1. NaBrO3 (space group P213): GGA-PBE longitudinal speed of sound 3.76 km/s, transverse speed of sound 2.18 km/s, Debye temperature 286 K; vs expt.: longitudinal speed of sound = 3.954 km/s (cubic, single crystal, 298 K, Hill average of single-crystal constants, adiabatic, ultrasonic pulse), transverse speed of sound = 2.235 km/s (cubic, single crystal, 298 K, Hill average of single-crystal constants, adiabatic, ultrasonic pulse), Debye temperature = 217 K (from elastic constants, BrO3 counted as one unit)
2. GdRu2 (space group P63/mmc): GGA-PBE volume 18.1 Å³/atom